Simulation summary

We ran an optimally tuned hybrid (PBE-based, with a spin-orbit correction) on hexagonal InAlO₃ [P6₃/mmc, no. 194] and found that its calculated energy difference ΔE_g between the smallest direct and fundamental band gaps using the optimally tuned (OT) hybrid is 0.33 eV.

We ran r2SCAN meta-GGA on monoclinic GaAl₂N₃ [Cm, no. 8] and found that its compression modulus is 206 GPa.

When hexagonal Ti₄AlCO₂ [P6₃/mmc, no. 194] is calculated with r2SCAN with the coupling to phonons, the linear specific heat coefficient at the r2SCAN level is 16.62 mJ/(mol K²).

When rhombohedral Ba₃Sc₄O₉ [R3̄m, no. 166] is calculated with an optimally tuned hybrid with spin-orbit coupling, the calculated band gap E_g is 5.59 eV.